InAlF6 (01-12) surface [R-3, rhombohedral], sites: 1 by the study of adsorption in the RPA (on RPBE's orbitals and r2SCAN+rVV10's structures) → adsorption energy of H2O in the RPA -1.66 eV